## (1 0 0)-oriented tetragonal SrMnNiGe2 surface (I-4m2), 8.3 Å slab
r2SCAN meta-GGA results
calculated band gap Eg: 0.0 eV

## HfZr3Se8 (R-3m)
v2-sregTM results
calculated band gap Eg: 0.4 eV